Simulation summary

formula  symmetry  case  method  remark  result
(110) WSiO4 surface  I41md, No. 109  8.7 Å film  DFT-PBEsol  -  calculated smallest direct gap 0.344 eV
BaPd2As2  P4/mmm, No. 123  K substituting for Ba (KBa), 16.7% K  rev-vdW-DF2  -  density of states within about 0.4 eV of the Fermi level 0.612 states/eV per atom
(10-10) WCu5 surface  P6322, No. 182  11.7 Å film  DFT-r2SCAN  -  density of states within about 0.2 eV of the Fermi level 0.770 states/eV per atom
SrCaBr4  R-3m  (11-20) surface, 10.4 Å film  RPBE  doubtful: it includes the strain energy of another functional's geometry  surface energy 0.08 J/m²
(110) TiFe surface  Pm-3m, No. 221  16.5 Å film  DFT-PBEsol  -  surface energy 2.81 J/m²
(11-20) CoFe surface  P-6m2, No. 187  8.7 Å film  DFT-r2SCAN  -  work function 4.09 eV
ordered In0.5Al0.5P0.25Sb0.75  R3m, No. 160  Ge substituting for P (GeP), 1 in 4  optB88-vdW  -  density of states within about 0.4 eV of the Fermi level 0.153 states/eV per atom
PdAuSn2  P-3m1, No. 164  -  PET-OMAD-S (machine-learned potential)  -  energy of formation -0.40 eV per atom